DFT results

According to HSE, a (10-10)-oriented surface of Ca3NiAl3Si2 [P-62m, #189] (5.9 Å slab) has a density of states N(E) averaged over approximately EF ± 0.2 eV of 0.736 states/eV per atom.
According to GGA-PBEsol, CsTl4I5 [Immm, #71] has a min. optical phonon freq. at Γ (imag. as negative) of 12.11 1/cm.
At the HISS+SOC level, the (100) surface of CdHg2STe2 [Imm2] (11.2 Å film) shows an ionisation energy of 5.61 eV.
According to HSE12s, a neutral Mg-on-Al antisite (site 2 of 3) in MgLa2Zn3Al4 [P-4m2] (30-atom cell) has a density of states N(E) averaged over approximately EF ± 0.4 eV of 0.290 states/eV per atom.
At the HSE level, a neutral As vacancy in Y4AsSe3 [Pm-3m] (32-atom cell) shows a density of states N(E) averaged over approximately EF ± 0.4 eV of 0.438 states/eV per atom.
At the MS-PBEl level, a neutral missing Se atom (V_Se) (next to 1 Ta and 2 W) in a sheet of TaWS2Se2 (36-atom simulation cell) shows a density of states N(E) averaged over approximately EF ± 0.4 eV of 0.388 states/eV per atom.
At the DFT-LDA level, Ge2Si3C3 [Pm, #6] shows a density of states N(E) averaged over approximately EF ± 0.4 eV of 0.173 states/eV per atom.
At the HISS level, a (100)-oriented surface of HgZn4S3Se2 [Imm2, #44] (3.9 Å slab) shows a calculated direct gap Eg,dir of 3.346 eV.
At the GAM level, a (10-10)-oriented surface of Yb3AuIn3Ge2 [P-62m, #189] (12.6 Å slab) shows an E_vac − EF of 3.18 eV.
At the r2SCAN+SOC level, a (100)-oriented surface of ZrTa2N [P4/nmm, #129] (9.9 Å slab) shows a surface energy σ of 2.65 J m-2.
At the GGA-PBEsol level, a substitutional Al impurity at the Mg site (Al_Mg) in CaMg2Rh [Pnma, #62] (1 out of 16) shows a lattice parameter a of 7.764 Å, a cell length b of 7.786 Å, a cell length c of 5.615 Å, a ⟨d⟩ from the doped site to its 12 NNs of 3.058 Å and a volumetric strain based on volume per atom of -0.778 %.
According to MS-B86bl, Ca2Pd9Sb4 [P-3m1, #164] has a density of states N(E) averaged over approximately EF ± 0.4 eV of 0.477 states/eV per atom.
At the r2SCAN+SOC level, a neutral Al vacancy (site 1 of 3) in PtAgCuAl3 [Pmm2] (24-atom cell, from the pure elements) (remark: doubtful) shows a ΔEf of 2.49 eV.
According to r²SCAN, a slab cut parallel to the (111) plane of Cs2ThI6 (approximately 14 Å thick, indexed in the ordered unit cell, with Cl on the outermost I sites) has a calculated band gap of 3.75 eV.
At the r2SCAN+rVV10 level, a substitutional Pt impurity at the Li site (Pt_Li) in ferroelectric LiTaO3 (1 out of 8) shows a total spin magnetic moment of the cell of 1 Bohr magnetons and a maximum atom-resolved spin moment of 0.637 Bohr magnetons.
According to PBEsol+SOC, Br substituting for O in Ni2GeO4 [Fd-3m] (1 in 16) has a total spin magnetic moment of the cell of 15.02 Bohr magnetons, a maximum atom-resolved spin moment of 1.531 Bohr magnetons and a maximum absolute local orbital moment of 0.149 Bohr magnetons.
At the DFT-LDA level, the (010) surface of InGaBP3 [Cm] (7.3 Å film) shows an electron affinity χ of 4.72 eV.
According to r²SCAN, Cd2Hg4SeS5 [P1, #1] has an average bond length from S to its 4 closest atoms of 2.567 Å.
According to r²SCAN, Cs2ZnCl2F3 [Cmmm, #65] (remark: doubtful: the cell and its end members may not have kept one structure) has an alloy formation enthalpy from the P4/mmm parent compounds Cs2ZnF5 and Cs2ZnCl5 of -43.58 meV per atom.
At the PET-MAD-S 1.6 (machine-learned potential) level, a (100)-oriented surface of BaMgBiF [P4/nmm, #129] (9.3 Å slab) shows a surface energy σ of 0.65 J m-2.
According to MEAM (force field), a (100)-oriented surface of V8Ni [I4/mmm, #139] (4.3 Å slab) has a surface energy σ of 2.57 J m-2.
According to MS-B86bl, δ′-Ti2N [I41/amd] has a density of states N(E) averaged over approximately EF ± 0.4 eV of 0.453 states/eV per atom.
At the HISS level, a (100)-oriented surface of CaMnSb2 [P4/nmm, #129] (10.7 Å slab) (remark: not the ground state) shows a net spin moment of 1.11 μ_B/atom.
At the r²SCAN level, a neutral O interstitial in Rb2TiBr6 [Fm-3m] (36-atom cell) shows a calculated maximum gap around the Fermi energy of 1.624 eV and a calculated E_LUMO − E_HOMO of 1.624 eV.
At the r2SCAN+SOC level, Na substituting for Ti in L12 TiAl3 [Pm-3m] (1 in 8) shows a density of states N(E) averaged over approximately EF ± 0.4 eV of 0.452 states/eV per atom.
According to r²SCAN, a nanosheet of SrPb2O2Cl2 [C2/m, #12] (1-layer-thick film) (remark: doubtful) has a hole conductivity effective mass (directional harmonic mean) of 5.796 m_e.
At the PBEsol+DMFT level, a (110)-oriented surface of Fe2Ge [I4/mmm, #139] (10.8 Å slab) shows a calculated band gap of 0.00 eV.
At the r²SCAN level, W substituting for Ti (site 3 of 3) in Zr2Ti5N7 [I4/mmm] (20% W) shows a density of states N(E) averaged over approximately EF ± 0.4 eV of 0.445 states/eV per atom.
At the OFR2 level, RaI4 [P-1, #2] shows a hole conductivity effective mass (directional harmonic mean) of 1.077 m_e.
At the HSE level, La2Zr3Zn2 [R3m, #160] shows a calculated band gap of 0.00 eV.
According to GGA-PBEsol, a neutral Y-on-Sc antisite (site 2 of 2) in Y2Sc4InN7 [C2/m] (42-atom cell, from the pure elements) has a ΔEf of 0.53 eV.
According to HSE, a substitutional Mg impurity at the vanadium site (Mg_V) in CV2 [P-3m1, #164] (1 out of 18) (remark: doubtful: the average over energy may be far from the value at the Fermi level itself, and can even change the other way) has a density of states N(E) averaged over approximately EF ± 0.4 eV of 0.334 states/eV per atom.